First-principles data

| Crystal | Symmetry | Functional | Intensity reflection coefficient at 450 nm [%] | Intensity reflection coefficient at 550 nm [%] | Intensity reflection coefficient at 633 nm [%] | Intensity reflection coefficient at 650 nm [%] |
|---|---|---|---|---|---|---|
| La2Y2CSb2 | I4/mmm | r2SCAN+rVV10 | 37 | 35 | 30 | 30 |
| LiPd4HgP | P4/mmm | DFT-r2SCAN | 49 | 57 | 61 | 61 |
| hexagonal Ti10Si3As3 | P-62m | DFT-r2SCAN | 47 | 54 | 50 | 52 |
| orthorhombic Ta3Nb2Al | Cmmm | DFT-r2SCAN | 54 | 60 | 61 | 60 |